Simulation summary

Calculations on electrons as charge carriers in ordered Ba0.75Ca0.25O [Amm2] with r2SCAN + SOC yield a Seebeck coefficient S at T = 300 K and doping concentration 1e+18 cm⁻³ of -469 μV K⁻¹, a Seebeck coefficient S at T = 300 K and doping concentration 1e+19 cm⁻³ of -275 μV K⁻¹, a Seebeck coefficient S at T = 300 K and doping concentration 1e+20 cm⁻³ of -112 μV K⁻¹ and a Seebeck coefficient S at T = 300 K and doping concentration 1e+21 cm⁻³ of -49 μV K⁻¹.

With r2SCAN+U, we obtain for Al2MnTeO8 [Cmmm] (600 K) a heat-carrier mean free path (median) of 28 nm, a median group velocity vg of the heat carriers of 4.5 km s⁻¹ and a median relaxation time τ of the heat carriers of 5.2 ps.

Calculations on electrons as charge carriers in IrBiS [P213] with r2SCAN + SOC (remark: The undoped crystal's own electrons and holes change the coefficient by 10 μV/K or more up to 10¹⁸ per cm³ at 600 K and up to 10¹⁹ at 900 K, and the second set's often at heavier doping and lower temperature too. Those values hang on the gap, and on giving electrons and holes the same relaxation time. r2SCAN usually makes a gap too narrow. HSE06 gives these bands a gap of 1.20 eV) yield a peak τ-scaled power factor σS²/τ at 300 K of 21 ×10¹⁰ W/(m K² s), a peak τ-scaled power factor σS²/τ at 600 K of 56 ×10¹⁰ W/(m K² s) and a peak τ-scaled power factor σS²/τ at 900 K of 83 ×10¹⁰ W/(m K² s).

With r2SCAN meta-GGA, we obtain for TaTi4N4 [I4/m] a percent change in lattice parameter a per 1% change in volume of 0.31 and a percent c-axis strain at 1% volumetric strain of 0.39.

Calculations on electrons in MgAs2O6 [P-31m] with HSE06 + SOC yield a peak τ-scaled power factor σS²/τ at 300 K of 2.6 ×10¹⁰ W/(m K² s), a peak τ-scaled power factor σS²/τ at 600 K of 7.1 ×10¹⁰ W/(m K² s) and a peak τ-scaled power factor σS²/τ at 900 K of 13 ×10¹⁰ W/(m K² s).

Calculations on VSc2O5 [P1] with r2SCAN+U yield a vibrational Helmholtz free energy at 50 K of 71 meV per atom, a vibrational Helmholtz free energy at 100 K of 71 meV per atom, a vibrational Helmholtz free energy at 200 K of 64 meV per atom, a vibrational Helmholtz free energy at 298 K of 50 meV per atom, a vibrational Helmholtz free energy at 600 K of -26 meV per atom and a vibrational Helmholtz free energy at 1000 K of -183 meV per atom.

With r2SCAN meta-GGA, we obtain for TiSrO3 [P21/m] an average Sr vibrational frequency ωav of 139 cm⁻¹, an average Ti vibrational frequency ωav of 361 cm⁻¹ and an average O vibrational frequency ωav of 413 cm⁻¹.

With r2SCAN meta-GGA, we obtain for Cs3(NH3)4F3 [I-43d] a square of the largest thickness-shear coupling factor k of 0.4 %, a maximum e31,f of 0.06 C/m2 and a highest figure of merit for piezoelectric energy harvesting of 0.06 GPa.

Calculations on CaB2N2H10 [C2] with r2SCAN+rVV10 yield an ω_max of 3528 cm⁻¹, a frequency of the highest longitudinal optical (LO) mode at the Γ point of 3528 cm⁻¹, a phonon band centre of 1170 cm⁻¹, a Debye temperature θD from the average phonon frequency of 2245 K, a max. phononic bandgap width of 1054 cm⁻¹ and a zero-point energy (ZPE) of 217.6 meV per atom.

With HSE06 hybrid DFT, we obtain for Cu2AsPO7 [Cm] a clamped-ion dielectric permittivity ε(∞) of 3.28, a refractive index (RI) of 1.81, a double refraction of 0.146, an optical reflectivity at photon energies below Eg of 0.083 and a clamped-ion polarisability of 13.2 Å³ per formula unit.

Calculations on electrons as charge carriers in Y2GeO7C [P-1] with r2SCAN + SOC yield a peak τ-scaled power factor σS²/τ at 300 K of 3.5 ×10¹⁰ W/(m K² s), a peak τ-scaled power factor σS²/τ at 600 K of 9.1 ×10¹⁰ W/(m K² s) and a peak τ-scaled power factor σS²/τ at 900 K of 15 ×10¹⁰ W/(m K² s).

Calculations on electrons as charge carriers in AgSrP [P63/mmc] with HSE06 + SOC yield a Seebeck coefficient S at T = 300 K and doping concentration 1e+18 cm⁻³ of -518 μV K⁻¹, a Seebeck coefficient S at T = 300 K and doping concentration 1e+19 cm⁻³ of -350 μV K⁻¹, a Seebeck coefficient S at T = 300 K and doping concentration 1e+20 cm⁻³ of -221 μV K⁻¹ and a Seebeck coefficient S at T = 300 K and doping concentration 1e+21 cm⁻³ of -93 μV K⁻¹.